Compound; Symmetry; Case; Method; Remark; Electron work function [eV]; expt.
ZrTiPdIn; P4mm; (110) surface, 10.6 Å film; HSEsol; -; 4.1; -
Zr3In2Al; P4/mmm; (110) surface, 8.7 Å film; r2SCAN+SOC; -; 3.9; -
Ta₂Pt₄Ni₃; -; film, in (001) orientation,, about 8 Å thick (on the ordered crystal's own axes), with Cu for the outermost Ni; HSE; -; 5.0; -
LaPd₂Ga(112̄0) slab; R3̄m, rhombohedral; 13.1 Å film; r2SCAN+SOC; -; 3.7; -
Ti4Ru5Sn; P4/mmm; (110) surface, 4.3 Å film; HISS; -; 4.5; -
TaMo2C; -; (11-20) film, about 8 Å thick (on the ordered crystal's own axes), with W for the outermost Mo; HSE; -; 4.0; -
GaO(110) slab; Imm2, orthorhombic; 11.5 Å film; r2SCAN+rVV10; -; 5.2; -
ordered TiIn₀.₈Al₀.₂(101) slab; P4/mmm, tetragonal; 5.8 Å film; r²SCAN; -; 3.6; -
Zr₂PdAl₃(101̄0) slab; P6₃/mmc, hexagonal; 13.9 Å film; GGA-PBEsol; -; 3.8; -
RuIr(101̄0) slab; P3̄m1, trigonal; 7.0 Å film; WC; -; 5.2; -
ScRu₂P₂(100) slab; I4/mmm, tetragonal; 6.0 Å film; optB86b-vdW; -; 4.7; -
MgAu8Ga2; C2/m; (001) surface, 12.4 Å film; HSE; -; 4.6; -
FePt₃(100) slab; I4/mmm, tetragonal; 5.8 Å film; r²SCAN; -; 5.1; -
HfTiN; P3m1; (11-20) surface, 12.4 Å film; HSE; -; 3.0; -
Fe₂Co₃Pt₅(110) slab; P4/mmm, tetragonal; 7.6 Å film; HSE; doubtful: the cells may be in different spin or electronic states, so their differences needn't come from the stated change; 4.8; -
Al(110) slab; I4/mmm, tetragonal; 10.0 Å film; r²SCAN; -; 4.4; Al (fcc, Fm-3m): work function = 4.28 eV ((110) face)